Simulation summary

formula; symmetry; system; functional; remark; specific surface energy [J/m^2]
NbNi₃(0001) slab; #194; 4.3 Å film; HSE06 hybrid DFT; doubtful: it includes the strain energy of another functional's geometry; 2.14
Y₄AlCl₅(010) slab; #12; 7.5 Å film; r2SCAN meta-GGA; -; 0.69
Rb2MgClBr3; Immm; (100) surface, 12.5 Å film; PET-OMAD-S (machine-learned potential); -; 0.19
KScSe₂(11-20) slab; #166; 7.9 Å film; PET-MAD-S 1.6 (machine-learned potential); -; 0.53
Ca₃Mg₂Ga(100) slab; #65; 8.0 Å film; DFT (PBEsol); -; 0.69
Ga₃NPSb(010) slab; #8; 5.6 Å film; MACE-MPA-0 (machine-learned potential); -; 0.48
Ag₂CuAl₂(010) slab; #44; 5.6 Å film; PET-OMat-S (machine-learned potential); -; 1.08
MgLaNO(100) slab; #29; 14.2 Å film; AM05; doubtful: it includes the strain energy of another functional's geometry; 0.86